Calculated properties

| Crystal | Space group | System | Theory | Remark | Result |
|---|---|---|---|---|---|
| Fe2CoNi | Cm | (010) face, slab thickness = 7.5 Å | DFT-PBE | - | density of electronic states g(E) within roughly 0.2 eV on either side of the Fermi level 0.963 states/eV per atom; spin polarization P close to the Fermi level -68.58 %; largest local magnetic moment (spin contribution) 2.903 μ_B |
| ZrGeSb | P4/nmm | - | DFT-PBEsol | - | density of electronic states g(E) within roughly 0.2 eV on either side of the Fermi level 0.346 states/eV per atom |
| La2Sn | P6_3/mmc | (10-10) face, slab thickness = 19.7 Å | DFT-r2SCAN | - | density of electronic states g(E) within roughly 0.2 eV on either side of the Fermi level 0.951 states/eV per atom |
| CSi3 | P3m1 | (11-20) face, slab thickness = 10.1 Å | DFT (LDA) | - | density of electronic states g(E) within roughly 0.2 eV on either side of the Fermi level 0.138 states/eV per atom |
| VSnS4 | P2/m | free-standing 2D crystal, 2-layer | DFT (LDA) | doubtful: the cells may differ in a second way, such as a distortion that only some of them made, so their differences needn't come from the stated change | density of electronic states g(E) within roughly 0.2 eV on either side of the Fermi level 0.417 states/eV per atom; spin polarization P close to the Fermi level 47.79 %; largest local magnetic moment (spin contribution) 0.653 μ_B |
| CoFe | Pm-3m | (110) face, slab thickness = 3.9 Å | DFT-PBEsol | doubtful: the cells may differ in a second way, such as a distortion that only some of them made, so their differences needn't come from the stated change | density of electronic states g(E) within roughly 0.2 eV on either side of the Fermi level 3.183 states/eV per atom |
| NbMo2 | P-3m1 | (10-10) surface, 5.3 Å film | AM05 | doubtful: the cells may differ in a second way, such as a distortion that only some of them made, so their differences needn't come from the stated change | density of electronic states g(E) within roughly 0.2 eV on either side of the Fermi level 1.117 states/eV per atom |
| TiSb2 | I4/mcm | (101) face, slab thickness = 10.8 Å | WC | - | density of electronic states g(E) within roughly 0.2 eV on either side of the Fermi level 0.660 states/eV per atom |
| HfZr2N3 | I4/mmm | (001) surface, 20.6 Å film | rev-vdW-DF2 | - | density of electronic states g(E) within roughly 0.2 eV on either side of the Fermi level 0.340 states/eV per atom |
| Pd | - | (111) face, slab thickness = 11.2 Å | optB86b-vdW | - | density of electronic states g(E) within roughly 0.2 eV on either side of the Fermi level 2.205 states/eV per atom |
| Mg3Sn | - | thin (0001)-oriented layer, thickness ≈ 10 Å | DFT-PBEsol | - | density of electronic states g(E) within roughly 0.2 eV on either side of the Fermi level 0.361 states/eV per atom |
| PtTe | R-3m | sheet, 1 layer | DFT-r2SCAN | - | density of electronic states g(E) within roughly 0.2 eV on either side of the Fermi level 0.512 states/eV per atom |
| Hf4ZnSn | C2/m | (010) surface, 5.4 Å film | DFT (LDA) | - | density of electronic states g(E) within roughly 0.2 eV on either side of the Fermi level 1.115 states/eV per atom |
| 4H-Cu | - | (0001) face, slab thickness = 14.7 Å | PBE+D4 | - | density of electronic states g(E) within roughly 0.2 eV on either side of the Fermi level 0.337 states/eV per atom |
| PdTe2 | - | thin (10-10)-oriented layer, thickness ≈ 10 Å | DFT-r2SCAN | doubtful | density of electronic states g(E) within roughly 0.2 eV on either side of the Fermi level 0.250 states/eV per atom |
| NaCl-type InTe | - | (110) face, slab thickness = 20.0 Å | RPBE | - | density of electronic states g(E) within roughly 0.2 eV on either side of the Fermi level 0.522 states/eV per atom |